The (311) surface of Ag in Fm-3m (12.2 Å film) was studied in DFT (LDA) (remark: doubtful: it includes the strain energy of another functional's geometry), where its surface energy equals 1.3 J/m2. In the lab, Ag (Fm-3m) shows a mean surface energy of 1.14 J/m².
Within DFT-PBEsol, rhombohedral Rb2MnHgCl6(11-20) surface in R-3, rhombohedral (slab thickness = 10.9 Å) (remark: not the ground state) is found to have a surface energy of 0.1 J/m2.
tetragonal SrLa5In4(110) surface in P4/mmm, tetragonal (slab thickness = 11.0 Å) was studied in optPBE-vdW (remark: doubtful: it includes the strain energy of another functional's geometry), where its surface energy equals 0.8 J/m2.
Within PBEsol+SOC, cubic Nb2CrMn(110) surface in Fm-3m, cubic (slab thickness = 10.8 Å) (remark: doubtful: it includes the strain energy of another functional's geometry) is found to have a surface energy of 2.9 J/m2.
Within SevenNet-l3i5 (machine-learned potential), tetragonal Ta2NbGa2(100) surface in P4/mbm, tetragonal (slab thickness = 13.7 Å) is found to have a surface energy of 2.4 J/m2.
Within DFT-PBEsol, tetragonal Mg2LaZn4(100) surface in I4/mmm, tetragonal (slab thickness = 10.4 Å) is found to have a surface energy of 1.1 J/m2.
Within rev-vdW-DF2, the (11-20) surface of Hf3TiP4 in P3m1 (7.2 Å film) (remark: doubtful: it includes the strain energy of another functional's geometry) is found to have a surface energy of 2.0 J/m2.
Within PET-OMat-S (machine-learned potential), the (001) surface of Sc2TiMnSi2 in P-4m2 (14.1 Å film) is found to have a surface energy of 0.9 J/m2.
Within DFT-PBEsol, monoclinic Cs2OsO2F4(010) surface in C2/m, monoclinic (slab thickness = 12.6 Å) is found to have a surface energy of 0.3 J/m2.
The (100) surface of SrCo2Ga5 in Immm (4.0 Å film) was studied in r²SCAN+rVV10, where its surface energy equals 1.3 J/m2.
Within DFT-r2SCAN, tetragonal LaPd4Sn2(001) surface in P42/mnm, tetragonal (slab thickness = 8.5 Å) is found to have a surface energy of 1.3 J/m2.
Within DFT-r2SCAN, the (001) surface of Rh2MoO6 in P42/mnm (13.5 Å film) is found to have a surface energy of 1.6 J/m2.
Within DFT-PBEsol, hexagonal CaCu2Ge(10-10) surface in P63/mmc, hexagonal (slab thickness = 10.7 Å) is found to have a surface energy of 1.3 J/m2.
Within DFT-PBEsol, hexagonal Mg4IrRhGe2(11-20) surface in P-6m2, hexagonal (slab thickness = 6.4 Å) is found to have a surface energy of 1.3 J/m2.
rhombohedral divanadium trisulfide(11-20) surface in R-3c, rhombohedral (slab thickness = 11.2 Å) was studied in MACE-MPA-0 (machine-learned potential), where its surface energy equals 0.7 J/m2.
Within DFT-r2SCAN, the (110) surface of Fe6CoPt2Ni in P4mm (7.7 Å film) is found to have a surface energy of 2.3 J/m2.